Task: estimate the ωB97M-V/SMD//B3LYP-D4 result for the aqueous cleavage of the Si-O bond of Si(OSiH3)3-OSiH3 (a cluster model of SiO2) by HF (3 further explicit waters, etchant at 1 mol/L, associative path) (remark: this method missed its lab check).
Answer: electronic energy of the product complex relative to the isolated reactants -38.7 kJ/mol

Task: estimate the ωB97M-V/SMD//B3LYP-D4 result for the aqueous cleavage of the Si-O bond of Si(OSi(OH)3)F2-OSi(OH)3 (a cluster model of SiO2) by HF with H3O⁺ (1 M pre-complexed etchant, +3 explicit H2O, associative route) (remark: this method missed its lab check).
Answer: electronic energy of the product complex relative to the isolated reactants -51.3 kJ/mol

Q: What does ωB97M-V/SMD//B3LYP-D4 give for Si–O scission by 2 HF(aq) in the Si(OSiH₃)F₂-OSiH₃ cluster representing SiO₂ (1 M pre-complexed etchant, +3 explicit H2O, associative route) (remark: this method missed its lab check)?
A: The electronic energy of the product complex relative to the isolated reactants is -65.7 kJ/mol.

Task: estimate the ωB97M-V/SMD//B3LYP-D4 result for Si-Si scission by F⁻(aq) (Si model cluster: Si(OH)₃-SiH₃) (explicit solvation by 3 further H2O, 1 mol dm⁻³ etchant, by an associative mechanism) (remark: this method missed its lab check).
Answer: electronic energy of the product complex relative to the isolated reactants -148.4 kJ/mol

Task: estimate the ωB97M-V/SMD//B3LYP-D4 result for the aqueous cleavage of the Si-N bond of Si(NHSiH3)3-NH2 (a cluster model of silicon nitride) by OH⁻ with N(CH3)4⁺ (3 further explicit waters, etchant at 1 mol/L, its parts already together, associative path) (remark: this method missed its lab check).
Answer: electronic energy of the product complex relative to the isolated reactants -123.7 kJ/mol

Task: estimate the ωB97M-V/SMD//B3LYP-D4 result for Si–N bond cleavage by HF together with H₃O⁺ in the silicon nitride cluster model SiF₃-NH₂ in aqueous solution (1 M pre-complexed etchant, +3 explicit H2O, associative route) (remark: this method missed its lab check).
Answer: electronic energy of the product complex relative to the isolated reactants -188.7 kJ/mol

Q: What does ωB97M-V/SMD//B3LYP-D4 give for the aqueous cleavage of the Ti-N bond of Ti(OOH)(OH)2-NHTi(OH)3 (a cluster model of titanium nitride in peroxide) by HF2⁻ (3 further explicit waters, etchant at 1 mol/L, a path on which the metal first binds the new group) (remark: this method missed its lab check; includes the metal's uptake of water; the metal may hold too few waters; forms with a further bridge, which can be much lower, were left out)?
A: The electronic energy of the product complex relative to the isolated reactants is -171.1 kJ/mol.

Task: estimate the ωB97M-V/SMD//B3LYP-D4 result for the aqueous cleavage of the Ge-Si bond of GeH(OH)2-SiH3 (a cluster model of SiGe) by OH⁻ (3 further explicit waters, etchant at 1 mol/L, associative path) (remark: this method missed its lab check).
Answer: electronic energy of the product complex relative to the isolated reactants -76.2 kJ/mol

Q: What does ωB97M-V/SMD//B3LYP-D4 give for the aqueous cleavage of the Si-O bond of Si-OH at a corner of the cube Si8O12, whose other corners bear H (a cluster model of SiO2) by HF with H3O⁺ (1 M pre-complexed etchant, +3 explicit H2O, associative route) (remark: this method missed its lab check)?
A: The electronic energy of the product complex relative to the isolated reactants is -52.8 kJ/mol.

Task: estimate the ωB97M-V/SMD//B3LYP-D4 result for the aqueous cleavage of the Si-O bond of Si(OSiH3)2(OH)-OH (a cluster model of SiO2) by HF2⁻ (3 further explicit waters, etchant at 1 mol/L, associative path) (remark: this method missed its lab check).
Answer: electronic energy of the product complex relative to the isolated reactants -57.3 kJ/mol

Task: estimate the ωB97M-V/SMD//B3LYP-D4 result for the hydrolytic scission of the Si–Si bond of the silicon model cluster Si(SiH₃)F₂-SiH₃ in water with F⁻ assistance (explicit solvation by 3 further H2O, 1 mol dm⁻³ etchant, by an associative mechanism) (remark: this method missed its lab check).
Answer: electronic energy of the product complex relative to the isolated reactants -147.5 kJ/mol

Task: estimate the ωB97M-V/SMD//B3LYP-D4 result for the solution-phase oxidation by HO₂⁻ of the Ge–Si linkage in Ge(GeH₃)(SiH₃)(OH)–SiH₃ (a cluster mimicking SiGe, with water as solvent) (reactants plus 3 explicit H2O, etchant conc. 1 M, multistep oxidative route) (remark: this method missed its lab check).
Answer: electronic energy of the product complex relative to the isolated reactants -511.8 kJ/mol

Task: estimate the ωB97M-V/SMD//B3LYP-D4 result for cleavage of the Si–O bond by the oxygen atom of NH₂OH in a SiF₃-OSi(OH)₃ cluster representing SiO₂ in water (explicit solvation by 3 further H2O, 1 mol dm⁻³ etchant, by an associative mechanism) (remark: this method missed its lab check).
Answer: electronic energy of the product complex relative to the isolated reactants -90.5 kJ/mol

Task: estimate the ωB97M-V/SMD//B3LYP-D4 result for the aqueous oxidation of the Si-H bond of Si(SiH3)(OH)2-H (a cluster model of silicon) by peracetic acid (3 further explicit waters, etchant at 1 mol/L, multistep oxidation) (remark: this method missed its lab check).
Answer: electronic energy of the product complex relative to the isolated reactants -504.6 kJ/mol

Q: What does ωB97M-V/SMD//B3LYP-D4 give for the H₃PO₄-assisted attack of water on Si(OH)₃-OZr(OH)₃ (a cluster representing zirconium silicate) that breaks the Si–O bond in aqueous solution (explicit solvation by 3 further H2O, 1 mol dm⁻³ etchant, by an associative mechanism) (remark: this method missed its lab check; includes the metal's uptake of water; the metal may hold too few waters; forms with a further bridge, which can be much lower, were left out)?
A: The electronic energy of the product complex relative to the isolated reactants is -157.3 kJ/mol.

Q: What does ωB97M-V/SMD//B3LYP-D4 give for the NH₃-assisted hydrolysis of the Si–Si bond in the silicon cluster model SiH(SiH₃)₂-SiH₃ in aqueous solution (explicit solvation by 3 further H2O, 1 mol dm⁻³ etchant, by an associative mechanism) (remark: this method missed its lab check)?
A: The electronic energy of the product complex relative to the isolated reactants is -76.3 kJ/mol.